DFT results

gaseous NiI, name: nickel monoiodide / ωB97M-V without VV10//ωB97X-D3(BJ) (remark: not checked against measurements) / orientationally averaged static electronic polarizability: 9.59 Å^3